DFT results

Calculations on Rb3PrNd2S6 (C2/m) with HSE06 hybrid DFT (remark: 4f levels left out) yield a computed smallest direct gap of 3.42 eV.

Calculations on orthorhombic K2MnS4Ti (Fddd, #70) with HSE06 hybrid DFT yield a computed smallest direct gap of 2.60 eV.

With HSE06 hybrid DFT, we obtain for orthorhombic Hg3S2 (Fdd2, #43) a computed smallest direct gap of 2.04 eV, a computed energy gap including spin-orbit interaction of 1.98 eV and a computed lowest direct energy gap with spin–orbit effects of 1.98 eV.

With r2SCAN+U, we obtain for Mg2NiNb2O8 (C2/c) a computed smallest direct gap of 3.83 eV.

Calculations on orthorhombic As2Cs2GaLi (Ibam, #72) with HSE06 hybrid DFT yield a computed smallest direct gap of 1.85 eV and a computed energy gap including spin-orbit interaction of 1.74 eV.

Calculations on C12H18O2 (P-1) with r2SCAN+rVV10 yield a computed smallest direct gap of 3.46 eV.

Calculations on trigonal Mn5O16Pb3V2 (P-3m1, #164) with HSE06 hybrid DFT yield a computed smallest direct gap of 1.77 eV and a computed energy gap including spin-orbit interaction of 1.60 eV.

With HSE06 hybrid DFT, we obtain for tetragonal CaCsFH2 (P4/mmm, #123) a computed smallest direct gap of 4.20 eV and a computed energy gap including spin-orbit interaction of 4.17 eV.

Calculations on triclinic F6KW (P-1, #2) with HSE06 hybrid DFT yield a computed smallest direct gap of 2.09 eV.

With HSE06 hybrid DFT, we obtain for CeZnSbN (P4/nmm) a computed smallest direct gap of 0.35 eV, a computed energy gap including spin-orbit interaction of 0.17 eV and a computed lowest direct energy gap with spin–orbit effects of 0.17 eV.

Calculations on triclinic F3InMn (P-1, #2) with r2SCAN+U+rVV10 yield a computed smallest direct gap of 1.81 eV.

Calculations on trigonal IrLaO6Pd (P-31c, #163) with r2SCAN meta-GGA yield a computed smallest direct gap of 0.46 eV.